[r2SCAN meta-GGA] bcc metallic silver: interband ε2 (3 eV) = 0.75, interband ε2 (5 eV) = 3.7
[HSE06 hybrid DFT] Li4SiSe4 (Cmcm, orthorhombic): calculated band gap = 2.94 eV
[r2SCAN meta-GGA] Nb2BeGe (P21/m): mean Bader charge (Nb) = 0.72 e, mean Bader charge (Be) = 0.47 e, mean Bader charge (Ge) = -1.91 e
[r2SCAN+rVV10] Au2Se (Pn-3m, cubic): mean Bader basin volume (Au) = 30.6 Å³, mean Bader basin volume (Se) = 22.1 Å³
[r2SCAN meta-GGA] La2Cu7Al (P-4m2, tetragonal): states at the Fermi level = 0.50 per eV per atom
[r2SCAN+rVV10] Rb2PbPuBr8 (P2/m): hole mass (along [101]) = 1.8 m_e, hole mass (along b) = 4.0 m_e
[r2SCAN shifted to the HSE06 gap] Cd3BeO4 (Pmn21): calculated onset above band gap = 0.04 eV, onset of direct absorption at 10 per μm = 2.67 eV, direct absorption at 589 nm = 5.1 per μm, efficiency of an ideal solar cell 0.5 μm thick by direct absorption = 24.6 %
[r2SCAN meta-GGA] K2TcN3 (Cmcm): field gradient Vzz (K) = -1.10 ×10²¹ V/m², field gradient's asymmetry (K) = 0.64, quadrupole coupling size (K) = 1.60 MHz, highest NQR line (K) = 0.853 MHz, field gradient Vzz (Tc) = 3.98 ×10²¹ V/m², field gradient's asymmetry (Tc) = 0.89